Simulation summary

We ran DFT-r2SCAN on an O atom (bonded to 3 Ga; 2.59 Å from the defect) at interstitial H (charge -1; as H on metal; nearest metals Ga at 1.7 Å, Zn at 1.7 Å, Ga at 3.0 Å, Ga at 3.1 Å and Ga at 3.2 Å) in amorphous Ga-Zn-O with Ga:Zn = 5:1 (remark: not checked against measurements; a learned potential made the glass; usually not the lowest form at this charge; includes a lasting rearrangement of the glass; without the cell's charged background, about 0.2 eV higher per unit of positive charge; with the core hole its sign may differ) and found that its initial-state O 1s binding-energy shift (relative to its element's mean in the defect-free film) is 0.06 eV and its initial-state O 1s binding-energy shift (relative to the same atom without the defect) is 0.37 eV.
We ran DFT-r2SCAN on an O atom (bonded to 3 In and 1 Zn; 3.15 Å from the defect) at an O vacancy (charge 0; the missing O was bonded to 3 In; nearest metals In at 1.6 Å, In at 2.0 Å, In at 2.1 Å, Zn at 3.6 Å and Zn at 3.6 Å) in amorphous In-Zn oxide (In:Zn = 2:1) (remark: not checked against measurements; a learned potential made the glass; with the core hole its sign may differ) and found that its initial-state O 1s binding-energy shift (relative to its element's mean in the defect-free film) is 0.27 eV and its initial-state O 1s binding-energy shift (relative to the same atom without the defect) is 0.18 eV.